DFT results

formula, space group, theory, mean atomic volume [Å³ per atom]
Ir₂CuZn₅, #139, r2SCAN+rVV10, 13.1